* triclinic NiLiNa2SbO5 [P-1, #2]: r2SCAN+U computed smallest valence-to-conduction band separation at the same k-point 2.94 eV